r²SCAN predicts that Ni5Ge2Si (I4/mmm, No. 139) has a V/N of 13 Å^3/atom.

r²SCAN+rVV10 gives K2Ni9In7Sb4 (R-3m) a net magnetization of 0.0 μ_B/atom.

r²SCAN predicts that HgAl8B14 (P-6m2, No. 187) has a modulus of rigidity (G) of 81 GPa and an E-modulus of 207 GPa.

r²SCAN gives TiNbS (P4/nmm, No. 129) a V/N of 17 Å^3/atom.